Calculated properties

With DFT (r2SCAN), we obtain for La2Pt6GaSi (Pmmn) a states at Fermi level with spin-orbit coupling of 0.44 per eV per atom.